{"formula": "Y2Zn2Te (yttrium zinc telluride)", "sg": "P-6m2, No. 187", "case": "(10-13) slab", "xc": "r2SCAN+rVV10", "surface energy [J/m^2]": 1.16}